First-principles data

Sr$_9$Cu$_2$Zn$_4$O$_{14}$ (strontium copper zinc oxide) (C2/m) by r2SCAN meta-GGA => incompressibility 93 GPa
Pd-Bi compound PdBi (P2$_1$/c) by r2SCAN meta-GGA => incompressibility 98 GPa